DFT results

Ca2NiTe4O10Cl2 (space group P-1) by r²SCAN+U -> vibrational free energy (50 K) 57 meV/atom, vibrational free energy (100 K) 54 meV/atom, vibrational free energy (200 K) 41 meV/atom, vibrational free energy (298 K) 20 meV/atom, vibrational free energy (600 K) -84 meV/atom, vibrational free energy (1000 K) -277 meV/atom
6H-perovskite Ru2NiBa3O9 by r²SCAN+U -> vibrational free energy (50 K) 56 meV/atom, vibrational free energy (100 K) 54 meV/atom, vibrational free energy (200 K) 42 meV/atom, vibrational free energy (298 K) 22 meV/atom, vibrational free energy (600 K) -78 meV/atom, vibrational free energy (1000 K) -267 meV/atom
monoclinic Ba2Ta6O21Se2 (space group No. 12) by r2SCAN -> vibrational free energy (50 K) 65 meV/atom, vibrational free energy (100 K) 63 meV/atom, vibrational free energy (200 K) 52 meV/atom, vibrational free energy (298 K) 33 meV/atom, vibrational free energy (600 K) -61 meV/atom, vibrational free energy (1000 K) -241 meV/atom
hexagonal Ga2La (space group No. 191) by r2SCAN -> vibrational free energy (50 K) 23 meV/atom, vibrational free energy (100 K) 17 meV/atom, vibrational free energy (200 K) -8 meV/atom, vibrational free energy (298 K) -44 meV/atom, vibrational free energy (600 K) -199 meV/atom, vibrational free energy (1000 K) -465 meV/atom
hexagonal Cr2GaC (chromium gallium carbide) (space group No. 194) by r2SCAN -> vibrational free energy (50 K) 59 meV/atom, vibrational free energy (100 K) 57 meV/atom, vibrational free energy (200 K) 47 meV/atom, vibrational free energy (298 K) 28 meV/atom, vibrational free energy (600 K) -67 meV/atom, vibrational free energy (1000 K) -250 meV/atom
monoclinic ZnLiKO2 (space group No. 12) by r2SCAN -> vibrational free energy (50 K) 57 meV/atom, vibrational free energy (100 K) 55 meV/atom, vibrational free energy (200 K) 44 meV/atom, vibrational free energy (298 K) 25 meV/atom, vibrational free energy (600 K) -72 meV/atom, vibrational free energy (1000 K) -256 meV/atom
orthorhombic CuY2RbS4 (space group No. 63) by r2SCAN -> vibrational free energy (50 K) 33 meV/atom, vibrational free energy (100 K) 29 meV/atom, vibrational free energy (200 K) 10 meV/atom, vibrational free energy (298 K) -19 meV/atom, vibrational free energy (600 K) -150 meV/atom, vibrational free energy (1000 K) -384 meV/atom
MgZn2(AsO4)2 (space group P21/c) by r2SCAN -> vibrational free energy (50 K) 73 meV/atom, vibrational free energy (100 K) 71 meV/atom, vibrational free energy (200 K) 61 meV/atom, vibrational free energy (298 K) 45 meV/atom, vibrational free energy (600 K) -41 meV/atom, vibrational free energy (1000 K) -209 meV/atom
tetragonal Sr2SiO3Cl2 (space group No. 87) by r2SCAN -> vibrational free energy (50 K) 59 meV/atom, vibrational free energy (100 K) 56 meV/atom, vibrational free energy (200 K) 42 meV/atom, vibrational free energy (298 K) 19 meV/atom, vibrational free energy (600 K) -89 meV/atom, vibrational free energy (1000 K) -288 meV/atom
trigonal Cs2TiF6 (cesium hexafluorotitanate(IV)) (space group No. 164) by r2SCAN -> vibrational free energy (50 K) 42 meV/atom, vibrational free energy (100 K) 38 meV/atom, vibrational free energy (200 K) 18 meV/atom, vibrational free energy (298 K) -11 meV/atom, vibrational free energy (600 K) -141 meV/atom, vibrational free energy (1000 K) -370 meV/atom
trigonal IrRb2F6 (space group No. 164) by r2SCAN -> vibrational free energy (50 K) 41 meV/atom, vibrational free energy (100 K) 36 meV/atom, vibrational free energy (200 K) 17 meV/atom, vibrational free energy (298 K) -12 meV/atom, vibrational free energy (600 K) -141 meV/atom, vibrational free energy (1000 K) -371 meV/atom
NASICON-type KSn2P3O12 by r2SCAN -> vibrational free energy (50 K) 90 meV/atom, vibrational free energy (100 K) 88 meV/atom, vibrational free energy (200 K) 80 meV/atom, vibrational free energy (298 K) 65 meV/atom, vibrational free energy (600 K) -13 meV/atom, vibrational free energy (1000 K) -167 meV/atom